First-principles data

Within rVV10, TiZrHf$_{2}$S$_{4}$Se$_{4}$ (space group C2/m, monoclinic) (remark: doubtful: the cell and its end members may not have kept one structure) is found to have an energy of mixing from HfZrS2Se2 and HfTiS2Se2 in the P2/m structure of 4.902 meV/atom.